Simulation summary

Formula & Space group & System & Theory & Remark & Result \\
\hline
H$_3$O⁺-promoted hydrolysis of the Si–N bond of the Si3N4 model cluster Si(NH$_2$)$_2$(OH)-NHSiH$_3$ in water & - & 1 M etchant, 4 more waters treated explicitly, associative channel & ωB97M-V/SMD//B3LYP-D4 & this method missed its lab check & free energy of the adduct INT4 relative to the isolated reactants at 25 °C -33.0 kJ mol⁻¹; ΔG(TS5) vs. separated reactants (3 H transfers, 25 °C) -4.0 kJ mol⁻¹; Gibbs free energy of the fifth intermediate (adduct) relative to the separated reactants at 25 °C -75.1 kJ mol⁻¹; TS6 Gibbs energy vs. free reactants (Si-N bond rupture, 25 °C) -52.6 kJ mol⁻¹; G$_{rel}$ of the product complex (25 °C, reference: infinitely separated reactants) -111.1 kJ mol⁻¹ \\
zinc-blende GaP & F-43m, No. 216 & P$_{Ga}$ defect, total magnetization (μB): 1 for q = +1, 0 for q = 0 & hybrid DFT (HSE06) & - & mass-weighted atomic displacement between the relaxed +1 and 0 charge states 7.05 amu^½ Å; peak atomic displacement for the +1/0 charge-state pair 1.14 Å \\